DFT results

Crystal & Case & Method & Remark & Result \\
\hline
amorphous SiO2 surface with an OH density of 4.1 nm⁻² & reaction C4H7O2* + H* → nPrCOOH at a full inhibitor layer of butanoic acid (bound by nPrCOOH + OH* → C4H7O2* + H2O; 3.4 per nm²), 1.45 nm² surface unit cell & rev-vdW-DF2//r²SCAN+rVV10 & r2SCAN+rVV10 missed its lab check on layers' densities and losses; one patch of a glass that a learned potential made; the slab has a lower form & reaction energy ΔE, products fully separated 1.42 eV \\
the reaction CH2CHCHCH2* + O* → CH2CHCCH2* + OH* on Ir(211) & - & RPBE//rev-vdW-DF2 & not checked against measurements & reaction energy for separately adsorbed reactants and products 0.63 eV \\
clean Pt(111) surface & reaction [C4H9S]* + MoO2Cl2 → Cl* + [C4H9S]MoO2Cl at a full inhibitor layer of butanethiol (bound by BuSH → C4H9S* + ½ H2; 5.4 per nm²), 1.67 nm² surface unit cell & rev-vdW-DF2//r²SCAN+rVV10 & not checked against measurements & energy of the separated products relative to the separated reactants 1.01 eV \\
reaction Mo(CH2CHCH2)Cp(CO)2* + H* → MoCp(CO)2* + CH3CHCH2* on Mo(110) & - & RPBE//rev-vdW-DF2 & this method puts whole depositions too far uphill & reaction energy for separately adsorbed reactants and products -1.01 eV \\
elementary step CH3O* → CH3* + O* at the Al/Ir-terminated (110) surface of IrAl & - & RPBE//rev-vdW-DF2 & not checked against measurements & reaction energy for separately adsorbed reactants and products -0.27 eV \\
reaction Ti(N(CH3)2)2* + H* → Ti(N(CH3)2)* + HN(CH3)2* on Si/Ti-terminated C54-TiSi2(131) (axes a < b < c) & - & r²SCAN+rVV10//rev-vdW-DF2 & this method puts whole depositions too far uphill & reaction energy for separately adsorbed reactants and products 0.88 eV \\
carbon-doped oxide (SiCOH) with one CH3 for every three Si (amorphous Si30C10O55H30 model) & reaction Si-CH3 + H2 → Si-H + CH4 of one molecule with one Si-CH3 bond, scission of one 1.83 Å bond chosen for its low-lying transition state, with 3 O and 1 C around the attacked silicon and 3 H and 1 Si around the leaving carbon, whose other bonds lie 107°, 112° and 113° from it & rev-vdW-DF2 on r²SCAN+rVV10 geometries & the same calculation in r2SCAN+rVV10 missed its lab check on reaction energies; the glass is a bond-switching model & energy change on reaction (starting from the free gas and the empty glass, by-product lost to the gas phase, negative if energetically favoured) -0.04 eV \\
the reaction SiH3Cl* → SiH3* + Cl* on Si-terminated CoSi2(111) precovered with 16.1 Si per nm² & 1.12 nm² cell & optB88-vdW//rev-vdW-DF2 & not checked against measurements & reaction energy for separately adsorbed reactants and products -0.95 eV \\
the reaction SiF2CH3* → SiFCH3* + F* on Ni/Si-terminated NiSi(111) & - & r²SCAN+rVV10//rev-vdW-DF2 & not checked against measurements & reaction energy for separately adsorbed reactants and products -0.39 eV \\
BSG oxide with a 4:15 B-to-Si atomic ratio (simulation cell Si30B8O72) & reaction Si-O + H2O → Si-OH + H-O of one molecule with one Si-O bond, lowest value found among bonds of this type & r²SCAN+rVV10 & this method missed its lab check on reaction energies; the glass is a bond-switching model & E(product) − E(empty glass) − E(free molecule) -0.83 eV \\
CH4_ads → CH3_ads + H_ads on aluminum-terminated theta-phase CuAl2(001) & - & r²SCAN+rVV10//rev-vdW-DF2 & not checked against measurements & reaction energy for separately adsorbed reactants and products 0.29 eV \\
the reaction CH2CHC(O)CHCHC* → CH2CHC(O)CHCC* + H* on Rh(211) & - & RPBE//rev-vdW-DF2 & not checked against measurements & reaction energy for separately adsorbed reactants and products 0.15 eV \\
surface reaction CHNH2(ads) → CHNH(ads) + H(ads) on ScSi(010) with mixed Sc/Si termination (c < a < b) & - & optB88-vdW//rev-vdW-DF2 & not checked against measurements & reaction energy for separately adsorbed reactants and products -0.81 eV \\
amorphous HfO2 surface with an OH density of 6.7 nm⁻² & reaction [C6H6N]* + Hf(MeCp)2Me2 → Me* + [C6H6N]Hf(MeCp)2Me (Hf(MeCp)2Me2 = dimethylbis(methylcyclopentadienyl)hafnium) at a full inhibitor layer of aniline (bound by aniline + OH* → C6H6N* + H2O; 4.2 per nm²), 1.19 nm² surface unit cell & optB88-vdW//r²SCAN+rVV10 & not checked against measurements; one patch of a glass that a learned potential made & energy change of reaction from isolated reactants to adsorbed products -0.96 eV; energy of the separated products relative to the separated reactants 0.52 eV \\
clean Ru(0001) surface & reaction Ru(tmm)(CO)3 → C7H5O3Ru* + H* (by C-H scission; Ru(tmm)(CO)3 = tricarbonyl(trimethylenemethane)ruthenium) at a full inhibitor layer of 2,2,6,6-tetramethyl-3,5-heptanedione (enol) (bound by Hthd → C11H19O2* + ½ H2; 1.9 per nm²), 1.57 nm² surface unit cell & optB88-vdW//r²SCAN+rVV10 & not checked against measurements; the inhibitors move aside, over an unknown barrier & energy change of reaction from isolated reactants to adsorbed products 1.15 eV \\
scission of chemisorbed Mo(PF3) into adsorbed Mo and adsorbed PF3 on Si-terminated Mo3Si(110) & - & RPBE//rev-vdW-DF2 & this method puts whole depositions too far uphill & reaction energy for separately adsorbed reactants and products 0.08 eV \\
reaction AlCpCl* → Al(Cp)* + Cl* on Al/Rh-terminated RhAl(110) & - & optB88-vdW//rev-vdW-DF2 & this method puts whole depositions too far uphill & reaction energy for separately adsorbed reactants and products 0.06 eV \\
elementary step CH3* → CH2* + H* at the Al/Ni-terminated (110) surface of NiAl & - & RPBE//rev-vdW-DF2 & not checked against measurements & reaction energy for separately adsorbed reactants and products 0.53 eV \\
reaction Al(Me-amd)(CH3)2* → Al(Me-amd)(CH3)* + CH3* on Ni(111) & Me-amd: N,N'-dimethylacetamidinate & RPBE//rev-vdW-DF2 & this method puts whole depositions too far uphill & reaction energy for separately adsorbed reactants and products -0.12 eV \\
otherwise hydrogen-terminated Si(001) 2x1 surface & reaction GeH2* → Ge* + H2(g) (elimination from an adsorbed fragment; the group's H leaves with one of its own H atoms) bridging neighbouring atoms of two dimers in one row (Si and Si), surface cell area 2.36 nm² & ωB97M-V//r²SCAN+rVV10 & not checked against measurements & E_rxn to fully separated products 0.81 eV; reaction energy to the adsorbed products, before desorption 0.78 eV; product desorption energy 0.03 eV \\
CH3CH2CH2CH2(ads) → CH3CH2CH2CH(ads) + H(ads) on Si-terminated NbSi2(10-12) & - & r²SCAN+rVV10//rev-vdW-DF2 & not checked against measurements & reaction energy for separately adsorbed reactants and products 0.07 eV \\
CH2CHCHO(ads) → CHCHCHO(ads) + H(ads) on the Cu(111) surface & - & RPBE//rev-vdW-DF2 & not checked against measurements & reaction energy for separately adsorbed reactants and products 0.39 eV \\
scission of chemisorbed SiCl2F2 into adsorbed SiClF2 and adsorbed Cl on CsCl-type RuSi(110) with Ru/Si termination & - & RPBE//rev-vdW-DF2 & not checked against measurements & reaction energy for separately adsorbed reactants and products -0.47 eV \\
AlH3Cl* + WO2Cl* → WHO2Cl* + AlH2Cl* on W(110) & - & RPBE//rev-vdW-DF2 & this method puts whole depositions too far uphill & reaction energy for separately adsorbed reactants and products 0.33 eV \\